Computed values

Calculations on orthorhombic ordered GaAs₀.₂₅Sb₀.₇₅ (Fmm2, #42) with PBE yield a ΔEf of -0.19 eV atom⁻¹.
Calculations on orthorhombic TiPdSi₂ (Pmmm, #47) with PBEsol yield a ΔEf of -0.61 eV atom⁻¹.
With PBE, we obtain for hexagonal Lu₅Nd₃VCd₃ (P6₃mc, #186) a ΔEf of -0.06 eV atom⁻¹.
With PET-MAD-S 1.6 (machine-learned potential), we obtain for ZrMoC2 (P4/mmm) a ΔEf of -0.42 eV atom⁻¹.
Calculations on hexagonal Cd₃BiPAs₂ (P-6m2, #187) with PBEsol yield a ΔEf of 0.14 eV atom⁻¹.
Calculations on monoclinic ordered Sn₀.₂₅Ge₀.₇₅Se₀.₇₅Te₀.₂₅ (Pm, #6) with PBE (remark: doubtful: it includes the strain energy of another functional's geometry) yield a ΔEf of -0.22 eV atom⁻¹.
Calculations on orthorhombic WVO₄ (Pnc2, #30) with RPBE (remark: doubtful) yield a ΔEf of -2.03 eV atom⁻¹.
With MACE-MPA-0 (machine-learned potential), we obtain for cubic MnPd₂As (Fm-3m, #225) a ΔEf of -0.24 eV atom⁻¹.
With rev-vdW-DF2, we obtain for trigonal GeSc₃SbSe₇ (P3m1, #156) a ΔEf of -1.15 eV atom⁻¹.
With PET-OMat-S (machine-learned potential), we obtain for monoclinic NbTi₃Si₃Ge (Pm, #6) a ΔEf of -0.46 eV atom⁻¹.
With SevenNet-l3i5 (machine-learned potential), we obtain for tetragonal Bi₂OSeCl₂ (P-4m2, #115) a ΔEf of -0.60 eV atom⁻¹.
With MACE-MPA-0+D3(BJ) (machine-learned potential), we obtain for rhombohedral Li₂SnTeO₆ (R3, #146) a ΔEf of -1.81 eV atom⁻¹.
With SevenNet-0 (machine-learned potential), we obtain for orthorhombic LaLuO₃ a ΔEf of -3.61 eV atom⁻¹.
With SevenNet-l3i5 (machine-learned potential), we obtain for tetragonal Cs₂AuBiBr₆ (P4/mmm, #123) a ΔEf of -1.09 eV atom⁻¹.
Calculations on orthorhombic TaW₃Se₈ (Pmm2, #25) with r2SCAN (remark: doubtful: it includes the strain energy of another functional's geometry) yield a ΔEf of -0.65 eV atom⁻¹.
Calculations on Ru2PtNi (Cmmm) with PET-OMat-S (machine-learned potential) yield a ΔEf of 0.15 eV atom⁻¹.
Calculations on trigonal KNaSn₇ (P3m1, #156) with r2SCAN+SOC (remark: doubtful: it includes the strain energy of another functional's geometry) yield a ΔEf of -0.08 eV atom⁻¹.
With LDA, we obtain for orthorhombic ordered In₀.₇₅Al₀.₂₅P₀.₇₅As₀.₂₅ (Amm2, #38) a ΔEf of -0.11 eV atom⁻¹.
Calculations on tetragonal Sc₆AlB₂Sb (P4/mmm, #123) with PET-OMAD-S (machine-learned potential) yield a ΔEf of -0.52 eV atom⁻¹.
With r2SCAN+SOC, we obtain for tetragonal Au₄Al₅Zn₃ (P-42m, #111) (remark: doubtful: it includes the strain energy of another functional's geometry) a ΔEf of -0.38 eV atom⁻¹.
With PET-OMAD-S (machine-learned potential), we obtain for C15 MgZn₂ (Fd-3m, #227) (relaxed from Fd-3m) a ΔEf of -0.14 eV atom⁻¹. Experiment gives MgZn2 (ε) a formation enthalpy of -32.7 kJ/mol.
With PBEsol, we obtain for monoclinic Hg₃Cd₄SeTe₆ (Cm, #8) a ΔEf of -0.29 eV atom⁻¹.
Calculations on rhombohedral GeSe (R3m, #160) with r2SCAN (remark: doubtful: it includes the strain energy of another functional's geometry) yield a ΔEf of -0.17 eV atom⁻¹. Experimentally, GeSe (Pnma) has a formation enthalpy of -50.3 kJ/mol, or -0.26066 eV/atom (298.15 K).
With PBE, we obtain for tetragonal MgNd₂Ni₂ (P4/mbm, #127) a ΔEf of -0.30 eV atom⁻¹.